First-principles data

[ωB97M-V//r2SCAN+rVV10 with a CCSD(T) cluster correction] Si(111), with one H on each top Si atom, etch step (*Si)SiH2(OH) + HF(g) → *SiH + SiH2F(OH)(g) (HF breaking the last Si-Si back bond), 1.15 nm² cell (remark: not checked against measurements): energy of adsorption before the reaction step (negative if bound) = -0.38 eV, overall reaction energy, separated reactants to separated products = -1.29 eV, ΔE_rxn (separated reactants → adsorbed products, before desorption) = -1.49 eV, E_des of the gaseous product = 0.21 eV
[HSE06-D3(BJ)//r2SCAN+rVV10 with a CCSD(T) cluster correction] F/α-cristobalite SiO₂(101) at a coverage of 4.9 nm⁻², etch step (*O)3SiF + CHF3(g) → (*O)2SiF2 + *OCHF2 (CHF3 breaking the Si-O back bond), 1.63 nm² cell (remark: not checked against measurements): energy change on adsorption of the intact reactant (negative if bound) = -0.19 eV, reaction energy from separated reactants to product = 0.57 eV
[rev-vdW-DF2//r2SCAN+rVV10] otherwise H-passivated Si(001)-2×1 surface, reaction SiHCl3(g) → SiCl3* + H* (dissociative adsorption) at the two atoms of one dimer (bare Ge and bare Ge), 2.36 nm² cell (remark: not checked against measurements): energy of adsorption before reaction, with negative values for bound states = -0.35 eV, reaction energy relative to the separated reactants = -1.70 eV